DFT-r2SCAN predicts that SrBi2PdO6 (strontium bismuth palladium oxide) [R3] (remark: elastically unstable) has a theoretical density of 7.86 g/cm³. DFT-r2SCAN gives the La-Pt-Cu-Sn compound LaPtCuSn2 [P21/m] a theoretical density of 9.52 g/cm³.